crystal & system & functional & result \\
\hline
gaseous Si(SiH3) & name: (silyl)silicon & ωB97X-D3(BJ) & central Si partial charge (Hirshfeld) 0.08 e; silyl Hirshfeld charge -0.08 e; Hirshfeld spin population on the central Si atom 0.86; Hirshfeld spin population on the SiH₃ ligand 0.14 \\
gaseous Si2H6⁺ & doublet, cation of: disilane & ωB97X-D3(BJ) & central Si partial charge (Hirshfeld) 0.50 e; Hirshfeld partial charge of each terminal H ligand at the Si center 0.00 e; silyl Hirshfeld charge 0.50 e; Hirshfeld spin population on the central Si atom 0.42; Hirshfeld spin on each terminal H bound directly to the central Si 0.03; Hirshfeld spin population on the SiH₃ ligand 0.50 \\